## NiPdBa₂Sb₂ (P6̄m2), +2.4% biaxial strain in the (0001) plane, other dimensions held
MACE-MPA-0 (machine-learned potential) results
energy relative to the unstrained cell: 14.65 meV/atom
mean in-plane stress, positive in tension: 3.091 GPa